Simulation summary

- WSSe, sheet, two layers, parallel, Se over S: PBE+D3(BJ) (remark: doubtful) electron affinity 4.68 eV
- InGaSTe, sheet, bilayer, one layer rotated by 180°, S at the hollow site: DFT (LDA) calculated Eg 0.80 eV
- Cd2STe (space group P3m1): PBE+D3(BJ) (remark: doubtful: the gap is so narrow that the bands may be crossed or inverted) calculated Eg 0.04 eV
- WSeTe, sheet, bilayer, 0° twist, Te atop Se: vdW-DF calculated Eg 0.82 eV
- W4SeTe7 (space group Pm): GLLB-SC (remark: doubtful) me* 0.50 m0
- Ba2TeSe (space group P4/nmm), (4+4) SL: DFT (LDA) harmonic mean of the directional hole effective masses 0.394 m0
- orthorhombic SiS2 (space group Ibam): r2SCAN+D3(BJ) harmonic mean of the directional hole effective masses 1.554 m0
- ScGe2SbS5, sheet, bilayer, 0° twist, S atop Sc: r2SCAN+rVV10 unit-cell edge length a 3.803 angstrom, ⟨dNN⟩ 2.625 angstrom, vertical distance between the top and bottom atoms 27.80 angstrom, spacing d between monolayer centers in the bilayer 15.41 angstrom